GGA-PBEsol gives tetragonal ScIrSi3 in I4mm a density of states within about 0.2 eV of the Fermi energy of 0.327 states/eV per atom. HSE gives Zr3AlN in Cmcm (+2% uniaxial strain along [010]) a density of states within about 0.2 eV of the Fermi energy of 0.396 states/eV per atom.